Q: What does PET-OMAD-S (machine-learned potential) give for β-Ge3N4 in P63/m?
A: The Voigt–Reuss–Hill shear modulus is 78.66 GPa, the isotropic Young's modulus in the Voigt–Reuss–Hill (VRH) scheme is 206.5 GPa, the elastic constant C11 is 292.7 GPa, the elastic constant C12 is 152.7 GPa, the elastic constant C13 is 92.65 GPa and the elastic constant C33 is 396.0 GPa.
Measurements on Ge3N4 (γ, spinel, Fd-3m) find a shear modulus of 141 GPa (nanoindentation).

Q: What does PBE+D3(BJ) give for hexagonal ordered GaSe0.5S0.5 in P63mc, hexagonal?
A: The theoretical minimum direct band gap is 1.197 eV.

Task: estimate the PET-OMat-S+D3(BJ) (machine-learned potential) result for rhombohedral MgZnSiGeO6 in R3, rhombohedral (+3% equibiaxial strain in (0001)).
Answer: volume 9.9 A^3/atom

Q: What does PBE give for tetragonal Ba3TaSn2O9 in P4/mmm, tetragonal?
A: The volume is 15.0 A^3/atom.